First-principles data

Calculations on conduction electrons in Ba1 Mg1 O8 S2 in No. 148 with HSE06 + SOC yield a highest power factor over relaxation time (with a coefficient of at least 100 microvolt per K, 300 K) of 2.9 ×10¹⁰ W/(m K² s), a highest power factor over relaxation time (with a coefficient of at least 100 microvolt per K, 600 K) of 8.5 ×10¹⁰ W/(m K² s) and a highest power factor over relaxation time (with a coefficient of at least 100 microvolt per K, 900 K) of 22 ×10¹⁰ W/(m K² s).

Calculations on conduction electrons in ordered MgTe₀.₈S₀.₂ in No. 119 with HSE06 + SOC yield a highest power factor over relaxation time (300 K) of 1.9 ×10¹⁰ W/(m K² s), a highest power factor over relaxation time (600 K) of 5.0 ×10¹⁰ W/(m K² s) and a highest power factor over relaxation time (900 K) of 12 ×10¹⁰ W/(m K² s).

Calculations on hole carriers in ordered Ba₀.₂₅Sr₀.₇₅TiO₃ in No. 123 with HSE06 + SOC yield a highest power factor over relaxation time (300 K) of 28 ×10¹⁰ W/(m K² s), a highest power factor over relaxation time (600 K) of 56 ×10¹⁰ W/(m K² s) and a highest power factor over relaxation time (900 K) of 80 ×10¹⁰ W/(m K² s).

With HSE06 + SOC, we obtain for conduction electrons in Nb1 O6 Sn1 Ta1 in No. 8 a highest power factor over relaxation time (300 K) of 6.6 ×10¹⁰ W/(m K² s), a highest power factor over relaxation time (600 K) of 16 ×10¹⁰ W/(m K² s) and a highest power factor over relaxation time (900 K) of 23 ×10¹⁰ W/(m K² s).

With r2SCAN + SOC, we obtain for hole carriers in As1 Ga1 O6 Zn2 in No. 15 a highest power factor over relaxation time (300 K) of 25 ×10¹⁰ W/(m K² s), a highest power factor over relaxation time (600 K) of 31 ×10¹⁰ W/(m K² s) and a highest power factor over relaxation time (900 K) of 32 ×10¹⁰ W/(m K² s).

Calculations on holes in Mg5Pd10Si16 in F-43m with HSE06 + SOC yield a highest power factor over relaxation time (300 K) of 8.0 ×10¹⁰ W/(m K² s) and a highest power factor over relaxation time (600 K) of 0.050 ×10¹⁰ W/(m K² s).

Calculations on conduction electrons in Ba3 S6 Sc2 in No. 139 with HSE06 + SOC yield a highest power factor over relaxation time (300 K) of 4.9 ×10¹⁰ W/(m K² s), a highest power factor over relaxation time (600 K) of 9.6 ×10¹⁰ W/(m K² s) and a highest power factor over relaxation time (900 K) of 14 ×10¹⁰ W/(m K² s).

Calculations on hole carriers in buetschliite (K₂Ca(CO₃)₂) with HSE06 + SOC yield a highest power factor over relaxation time (300 K) of 8.9 ×10¹⁰ W/(m K² s), a highest power factor over relaxation time (600 K) of 23 ×10¹⁰ W/(m K² s) and a highest power factor over relaxation time (900 K) of 31 ×10¹⁰ W/(m K² s).

With HSE06 + SOC, we obtain for hole carriers in Au1 Na2 Sb1 in No. 63 a highest power factor over relaxation time (300 K) of 17 ×10¹⁰ W/(m K² s), a highest power factor over relaxation time (600 K) of 45 ×10¹⁰ W/(m K² s) and a highest power factor over relaxation time (900 K) of 81 ×10¹⁰ W/(m K² s).

Calculations on hole carriers in Bi1 Ir1 Zr1 in No. 216 with HSE06 + SOC yield a highest power factor over relaxation time (with a coefficient of at least 100 microvolt per K, 300 K) of 6.6 ×10¹⁰ W/(m K² s) and a highest power factor over relaxation time (with a coefficient of at least 100 microvolt per K, 600 K) of 27 ×10¹⁰ W/(m K² s).

With HSE06 + SOC, we obtain for holes in CuMg14AlO16 in P4/mmm a highest power factor over relaxation time (300 K) of 10 ×10¹⁰ W/(m K² s), a highest power factor over relaxation time (600 K) of 14 ×10¹⁰ W/(m K² s) and a highest power factor over relaxation time (900 K) of 17 ×10¹⁰ W/(m K² s).

With HSE06 + SOC, we obtain for conduction electrons in NaC₃H₂O₃N₃·H₂O in No. 2 (remark: The electrons are so heavy that they may hop rather than move in bands, which the calculation assumes) a highest power factor over relaxation time (300 K) of 5.1 ×10¹⁰ W/(m K² s), a highest power factor over relaxation time (600 K) of 6.4 ×10¹⁰ W/(m K² s) and a highest power factor over relaxation time (900 K) of 7.2 ×10¹⁰ W/(m K² s).